Calculated properties

1. Ge3 N8 Si2 Sn1 [R-3m]: DFT-PBEsol (remark: doubtful) ε_∞ (isotropic average) 6.554, direction-averaged lattice contribution to the thermal conductivity at 300 K 29.64 W/m-K, 300 K lattice thermal conductivity (LTC) transverse to the c axis 28.78 W/m-K, lattice thermal conductivity parallel to c (300 K) 31.36 W/m-K, mean κ_lat of the monoisotopic crystal at T = 300 K 31.02 W/m-K, orientationally averaged refractive index in the long-wavelength limit 2.560
2. Cs3 Nb1 Se3 Te1 [R3m]: DFT-PBEsol ε_∞ (isotropic average) 4.627, orientationally averaged refractive index in the long-wavelength limit 2.151, signed birefringence (n_ε − n_ω) 0.004
3. Ag1 Rb2 Sb1 [Cmcm]: DFT-r2SCAN ε_∞ (isotropic average) 6.050, orientationally averaged refractive index in the long-wavelength limit 2.460
4. SrCaZn2Cl8 [I-4]: DFT-PBEsol ε_∞ (isotropic average) 3.379, orientationally averaged refractive index in the long-wavelength limit 1.838, signed birefringence (n_ε − n_ω) -0.031
5. Ba2In2O5 [Ima2], +2% biaxial strain in the (001) plane, other dimensions held: r²SCAN+D3(BJ)-ATM ε_∞ (isotropic average) 4.197, orientationally averaged refractive index in the long-wavelength limit 2.049
6. Bi1 O3 Sr1 [R3]: AM05 ε_∞ (isotropic average) 4.855, orientationally averaged refractive index in the long-wavelength limit 2.203, signed birefringence (n_ε − n_ω) -0.005
7. Mg2CdZn3Te6 [P3m1], +1.6% biaxial strain in the (0001) plane: DFT-PBEsol (remark: doubtful) ε_∞ (isotropic average) 7.829, orientationally averaged refractive index in the long-wavelength limit 2.798
8. La2O3 [Pbcn]: GAM ε_∞ (isotropic average) 4.667, orientationally averaged refractive index in the long-wavelength limit 2.160; vs lab value: La2O3 (P-3m1): electronic permittivity 4 (refractive index squared), refractive index 2.03 (at 589 nm)
9. Bi1 Rh2 Sb1 Zr2 [P-4m2]: DFT-r2SCAN (remark: doubtful) ε_∞ (isotropic average) 16.11, orientationally averaged refractive index in the long-wavelength limit 4.013
10. Al1 In1 N4 Y2 [P3m1]: DFT-PBEsol (remark: doubtful) ε_∞ (isotropic average) 6.915, orientationally averaged refractive index in the long-wavelength limit 2.630
11. ordered Mg0.2Zn0.8O [I-4m2]: DFT-PBEsol (remark: doubtful) ε_∞ (isotropic average) 4.664, direction-averaged lattice contribution to the thermal conductivity at 300 K 29.14 W/m-K, 300 K lattice thermal conductivity (LTC) transverse to the c axis 32.62 W/m-K, mean κ_lat of the monoisotopic crystal at T = 300 K 31.43 W/m-K, orientationally averaged refractive index in the long-wavelength limit 2.160
12. Br1 Cl5 In2 Tl2 [P1]: DFT-r2SCAN ε_∞ (isotropic average) 3.914, orientationally averaged refractive index in the long-wavelength limit 1.978